Simulation summary

formula; space group; system; method; near-Fermi-level density of states (DOS, window half-width ≈ 0.4 eV) [states/eV per atom]
Sr3Ca2Al5Sn; P-6m2, hexagonal; neutral calcium-site vacancy (VCa), 33-atom simulation cell; r2SCAN; 0.444